First-principles data

- Hf4CN3 (P4/mmm), neutral N-on-C antisite, 32-atom cell: HSEsol D(E) averaged from about 0.4 eV below to about 0.4 eV above E_F 0.229 states/eV per atom
- BaAu₃Si (P2₁/m), Si-site Sn, substitution level 1/6: DFT (r2SCAN) D(E) averaged from about 0.4 eV below to about 0.4 eV above E_F 0.354 states/eV per atom
- Gd₃Pd₃CdSn₂ (Amm2): DFT-PBEsol D(E) averaged from about 0.4 eV below to about 0.4 eV above E_F 0.744 states/eV per atom, spin polarization near E_F -20.24 %, highest spin moment of any atom 7.010 μB
- Pd₂Cu₁₃ (P1̄), neutral Cu vacancy (site 4 of 7), periodic cell with 30 atoms: hybrid DFT (HSE06) D(E) averaged from about 0.4 eV below to about 0.4 eV above E_F 0.231 states/eV per atom
- Zr₅Ge₃O (P3̄1m), Zr-site Pb (8-fold site), substitution level 1/30: DFT-PBEsol D(E) averaged from about 0.4 eV below to about 0.4 eV above E_F 0.480 states/eV per atom
- Lu₅Tl₃ (P6₃/mcm), neutral Lu vacancy (8-fold site), periodic cell with 32 atoms: hybrid DFT (HSE06) D(E) averaged from about 0.4 eV below to about 0.4 eV above E_F 0.753 states/eV per atom
- CaFe4Al8 (I4/mmm), neutral Fe vacancy, 26-atom cell: vdW-DF-cx D(E) averaged from about 0.4 eV below to about 0.4 eV above E_F 0.641 states/eV per atom, spin polarization near E_F -27.89 %, total magnetic moment per cell 9.427 μB, highest spin moment of any atom 1.733 μB
- NbMo₃C₂N₂ (P6̄m2), neutral N vacancy, periodic cell with 32 atoms: r²SCAN+D3(BJ)-ATM D(E) averaged from about 0.4 eV below to about 0.4 eV above E_F 0.307 states/eV per atom
- Hg2CuTi-type Mn₂CoGe: DFT-PBEsol (remark: doubtful) D(E) averaged from about 0.4 eV below to about 0.4 eV above E_F 0.778 states/eV per atom, spin polarization near E_F 64.44 %, highest spin moment of any atom 2.579 μB
- gamma′-trinickel aluminide, Ni-site Pb, dopant: Pb, 16.7%: DFT-PBEsol D(E) averaged from about 0.4 eV below to about 0.4 eV above E_F 0.585 states/eV per atom, total magnetic moment per cell 0.000 μB, highest spin moment of any atom 0.000 μB
- Y₈Sb₃Te₄ (C2/m), Sb-site As (site 1 of 2), substitution level 1/6: DFT (r2SCAN) D(E) averaged from about 0.4 eV below to about 0.4 eV above E_F 0.462 states/eV per atom
- TaNbMoP3 (P3m1): WC D(E) averaged from about 0.4 eV below to about 0.4 eV above E_F 0.363 states/eV per atom